formula & system & functional & remark & result \\
\hline
M-phase (P21/c) Hf$_{0.5}$Zr$_{0.5}$O$_{2}$ (001) film with 6 layers of metal ions and vacuum on both sides & cations ordered in alternating Hf and Zr planes, 3 H$_{2}$O per surface, in-plane cell area 27 Å² & LDA on r2SCAN+rVV10 geometries & not checked against measurements & energy with respect to the bulk monoclinic (P21/c) phase and isolated H$_{2}$O at 0 K -283.6 meV per cation; parent bulk phase energy with the monoclinic (P21/c) bulk set to zero 0.3 meV per cation \\
a free-standing (010) film of 6 cation layers cut from monoclinic (P21/c) HfO2 & with 3 H2O taken up on each face per 26 Å² cell & LDA on r2SCAN+rVV10 geometries & not checked against measurements & energy with respect to the bulk monoclinic (P21/c) phase and isolated H$_{2}$O at 0 K -308.3 meV per cation \\
a free-standing (112) film of 8 cation layers cut from tetragonal (P42/nmc) ZrO2 & indexed on a 3.6 × 3.6 × 5.2 Å cell, with 5 H2O taken up on each face per 37 Å² cell & r2SCAN on r2SCAN+rVV10 geometries & not checked against measurements; it may have no barrier to the lower form; only metastable & energy with respect to the bulk monoclinic (P21/c) phase and isolated H$_{2}$O at 0 K -145.7 meV per cation \\